Simulation summary

* low-density non-crystalline InGaZnO4 (mass density 5.24 g/cm³), Zn atom (bonded to 4 O at 1.94 to 2.04 Å), melt-quench model no. 2, without defects: HSE06 on r2SCAN geometries (remark: such values missed their lab check; a learned potential made the glass; the sign means little, as η is near 1) electric quadrupole interaction constant C_Q(⁶⁷Zn) -13.8 MHz